Simulation summary

Formula	System	Functional	Remark	Result
polar orthorhombic (Pca21) ZrO₂ with N on 6.25% of the anion sites and compensating vacancies on 3.12% of the O sites	stress-free, Zr32O58N4 cell, single domain, axis 1 the long one and 3 along the polarization as counted from fluorite	DFT-LDA	not checked against measurements; the polar phase is strongly distorted; a more distorted form of the stress-free polar phase is lower	piezoelectric constant e33 -0.43 C/m²; piezoelectric constant e31 0.37 C/m²; piezoelectric constant e32 -0.68 C/m²; piezoelectric constant e15 0.24 C/m²; piezoelectric constant e24 1.15 C/m²
wz-AlN with O impurities on 6.25% of anion lattice sites, compensated by vacancies on 2.08% of cation lattice sites	stress-free, Al47N45O3 cell, single domain	DFT (PBEsol)	not checked against measurements	piezoelectric constant e33 1.55 C/m²; piezoelectric constant e31 -0.69 C/m²; piezoelectric constant e15 -0.35 C/m²; piezoelectric constant e31,f of a clamped film -1.17 C/m²
wurtzite AlN with 8.33% B and 8.33% La on the cation sublattice	stress-free, one quasi-random Al40B4La4N48 cell, single domain	r2SCAN meta-GGA	not checked against measurements	piezoelectric constant e33 1.65 C/m²; piezoelectric constant e31 -0.47 C/m²; piezoelectric constant e15 -0.42 C/m²; piezoelectric constant e31,f of a clamped film -1.06 C/m²
polar orthorhombic (Pca21) ZrO2 with Gd on 6.25% of the cation sites and compensating vacancies on 1.56% of the O sites	(001) film at -3% biaxial strain, one quasi-random Zr30Gd2O63 cell, single domain, axis 1 the long one and 3 along the polarization as counted from fluorite	r2SCAN meta-GGA	not checked against measurements; functionals disagree widely	piezoelectric constant e33 0.75 C/m²
ferroelectric orthorhombic (Pca2_1) Hf₀.₇₅Zr₀.₂₅O₂ with 6.25% uncompensated oxygen vacancies (per O site)	stress-free, one quasi-random Hf24Zr8O60 cell, single domain, axis 1 the long one and 3 along the polarization as counted from fluorite	r2SCAN meta-GGA	not checked against measurements	piezoelectric constant e33 -1.64 C/m²; piezoelectric constant e31 -1.37 C/m²; piezoelectric constant e32 -1.39 C/m²; piezoelectric constant e15 -0.15 C/m²; piezoelectric constant e24 0.62 C/m²
hexagonal wurtzite BeO	stress-free, single domain	r2SCAN+rVV10	not checked against measurements	piezoelectric constant e33 0.28 C/m²; piezoelectric constant e31 -0.18 C/m²; piezoelectric constant e15 -0.06 C/m²; piezoelectric constant e31,f of a clamped film -0.23 C/m²
Hf₀.₅Zr₀.₅O₂ in the polar orthorhombic Pca2_1 structure with Ga replacing 6.25% and Sc replacing 6.25% of the cations, charge-balanced by vacancies on 3.12% of the O sites	stress-free, one quasi-random Hf14Zr14Ga2Sc2O62 cell, single domain, axis 1 the long one and 3 along the polarization as counted from fluorite	r2SCAN+rVV10	not checked against measurements; a more distorted form of the stress-free polar phase is lower	piezoelectric constant e33 -1.74 C/m²; piezoelectric constant e31 -2.03 C/m²; piezoelectric constant e32 -1.73 C/m²; piezoelectric constant e15 -0.23 C/m²; piezoelectric constant e24 0.50 C/m²
polar orthorhombic (Pca21) HfO2 with Sc on 3.12% of the cation sites and F on 1.56% of the anion sites	stress-free, one quasi-random Hf31ScO63F cell, single domain, axis 1 the long one and 3 along the polarization as counted from fluorite	r2SCAN meta-GGA	not checked against measurements	piezoelectric constant e33 -1.22 C/m²; piezoelectric constant e31 -1.79 C/m²; piezoelectric constant e32 -1.43 C/m²; piezoelectric constant e15 -0.30 C/m²; piezoelectric constant e24 0.60 C/m²
polar Pca2₁ Hf₀.₅Zr₀.₅O₂ with cation-site fractions of 12.5% Gd and 12.5% Ta	stress-free, one quasi-random Hf12Zr12Gd4Ta4O64 cell, single domain, axis 1 the long one and 3 along the polarization as counted from fluorite	DFT-LDA	not checked against measurements	piezoelectric constant e33 -1.87 C/m²; piezoelectric constant e31 -1.46 C/m²; piezoelectric constant e32 -1.59 C/m²; piezoelectric constant e15 -0.18 C/m²; piezoelectric constant e24 0.81 C/m²
polar orthorhombic (Pca21) ZrO2 with In on 6.25% of the cation sites and compensating vacancies on 1.56% of the O sites	(111) film at -2% biaxial strain, one quasi-random Zr30In2O63 cell, single domain, axis 1 the long one and 3 along the polarization as counted from fluorite	DFT (PBEsol)	not checked against measurements	piezoelectric constant e33 -1.80 C/m²; piezoelectric constant e31 -1.03 C/m²; piezoelectric constant e32 -1.70 C/m²; piezoelectric constant e15 -0.06 C/m²; piezoelectric constant e24 0.80 C/m²
wurtzite Al0.67Sc0.33N with La on 8.33% of the cation sites	(0001) film at -1% biaxial strain, one quasi-random Al28Sc16La4N48 cell, single domain	r2SCAN meta-GGA	not checked against measurements	piezoelectric constant e33 2.09 C/m²; piezoelectric constant e31 -0.62 C/m²; piezoelectric constant e15 -0.49 C/m²; piezoelectric constant e31,f of a clamped film -1.71 C/m²
wurtzite AlN with 4.17% Mg and 4.17% Si on the cation sublattice	stress-free, one quasi-random Al44Mg2Si2N48 cell, single domain	r2SCAN+rVV10	not checked against measurements	piezoelectric constant e33 1.50 C/m²; piezoelectric constant e31 -0.60 C/m²; piezoelectric constant e15 -0.32 C/m²; piezoelectric constant e31,f of a clamped film -1.02 C/m²
polar orthorhombic (Pca21) Hf₀.₅Zr₀.₅O₂ with La on 3.12% of the cation sites and F on 1.56% of the anion sites	stress-free, one quasi-random Zr16Hf15LaO63F cell, single domain, axis 1 the long one and 3 along the polarization as counted from fluorite	DFT (PBEsol)	not checked against measurements	piezoelectric constant e33 -1.49 C/m²; piezoelectric constant e31 -1.60 C/m²; piezoelectric constant e32 -1.56 C/m²; piezoelectric constant e15 -0.25 C/m²; piezoelectric constant e24 0.74 C/m²
wurtzite Al₀.₆₇Sc₀.₃₃N:Zn (6.25% of cation sites) with compensating N vacancies (2.08% of N sites)	stress-free, one quasi-random Al29Sc16Zn3N47 cell, single domain	r2SCAN meta-GGA	not checked against measurements	piezoelectric constant e33 2.42 C/m²; piezoelectric constant e31 -0.64 C/m²; piezoelectric constant e15 -0.25 C/m²; piezoelectric constant e31,f of a clamped film -2.13 C/m²
lutetium-doped wurtzite Al₀.₈₃Sc₀.₁₇N (4.17% of cation sites)	stress-free, one quasi-random Al38Sc8Lu2N48 cell, single domain	DFT (PBEsol)	not checked against measurements	piezoelectric constant e33 2.07 C/m²; piezoelectric constant e31 -0.71 C/m²; piezoelectric constant e15 -0.31 C/m²; piezoelectric constant e31,f of a clamped film -1.75 C/m²
polar orthorhombic (Pca21) HfO2	(101) film at -1% biaxial strain, single domain, axis 1 the long one and 3 along the polarization as counted from fluorite	r2SCAN+rVV10	not checked against measurements	piezoelectric constant e33 -1.50 C/m²; piezoelectric constant e31 -1.45 C/m²; piezoelectric constant e32 -1.57 C/m²; piezoelectric constant e15 -0.22 C/m²; piezoelectric constant e24 0.63 C/m²
Y-doped ferroelectric orthorhombic ZrO₂ (Pca2_1) with 12.5% of the cations substituted, the dopants clustered on neighboring sites and charge-compensating vacancies on 3.12% of the O sites	stress-free, Zr28Y4O62 cell, single domain, axis 1 the long one and 3 along the polarization as counted from fluorite	DFT (PBEsol)	not checked against measurements; the polar phase is strongly distorted	piezoelectric constant e33 -0.14 C/m²; piezoelectric constant e31 -0.17 C/m²; piezoelectric constant e32 -0.88 C/m²; piezoelectric constant e15 0.20 C/m²; piezoelectric constant e24 0.88 C/m²
wurtzite GaN with 2.08% Li and 4.17% Hf on the cation sublattice	stress-free, one quasi-random Ga45Hf2LiN48 cell, single domain	DFT (PBEsol)	not checked against measurements	piezoelectric constant e33 0.88 C/m²; piezoelectric constant e31 -0.44 C/m²; piezoelectric constant e15 -0.28 C/m²; piezoelectric constant e31,f of a clamped film -0.69 C/m²
polar orthorhombic (Pca21) HfO2 with Ce on 6.25% of the cation sites, with the dopants filling adjacent cation planes in turn, normal to the polar phase's c axis	stress-free, Hf30Ce2O64 cell, single domain, axis 1 the long one and 3 along the polarization as counted from fluorite	r2SCAN meta-GGA	not checked against measurements	piezoelectric constant e33 -1.38 C/m²; piezoelectric constant e31 -1.86 C/m²; piezoelectric constant e32 -1.51 C/m²; piezoelectric constant e15 -0.27 C/m²; piezoelectric constant e24 0.62 C/m²
polar orthorhombic (Pca21) HfO₂ with Co on 9.38% of the cation sites and compensating vacancies on 4.69% of the O sites	stress-free, one quasi-random Hf29Co3O61 cell, single domain, axis 1 the long one and 3 along the polarization as counted from fluorite	r2SCAN meta-GGA	not checked against measurements	piezoelectric constant e33 -0.88 C/m²; piezoelectric constant e31 -0.60 C/m²; piezoelectric constant e32 -0.98 C/m²; piezoelectric constant e15 0.09 C/m²; piezoelectric constant e24 0.77 C/m²
polar orthorhombic (Pca21) ZrO2 with Lu on 6.25% of the cation sites and compensating vacancies on 1.56% of the O sites	stress-free, one quasi-random Zr30Lu2O63 cell, single domain, axis 1 the long one and 3 along the polarization as counted from fluorite	DFT-LDA	not checked against measurements	piezoelectric constant e33 -1.55 C/m²; piezoelectric constant e31 -0.77 C/m²; piezoelectric constant e32 -1.56 C/m²; piezoelectric constant e15 -0.10 C/m²; piezoelectric constant e24 0.77 C/m²
wurtzite AlN with 16.7% Zn and 16.7% Ge on the cation sublattice	stress-free, one quasi-random Al32Zn8Ge8N48 cell, single domain	DFT-LDA	not checked against measurements	piezoelectric constant e33 1.22 C/m²; piezoelectric constant e31 -0.57 C/m²; piezoelectric constant e15 -0.37 C/m²; piezoelectric constant e31,f of a clamped film -0.92 C/m²